When interstitial O near the monoclinic HfO₂(001)/amorphous SiO₂ interface (2.3 Å into the monoclinic HfO2 from interface 2, bonded to 3 Hf at charge 0, bonded to 3 Hf at charge -2) is calculated with HISS (remark: one site in one model; shallow levels aren't counted; the defect moves or rebonds away from this site; its depth differs with its charge), the thermodynamically stable charge state at EF = E_VBM of monoclinic HfO₂ is 0.00 e and the stable charge state at EF = E_CBM of monoclinic HfO₂ is -2 e.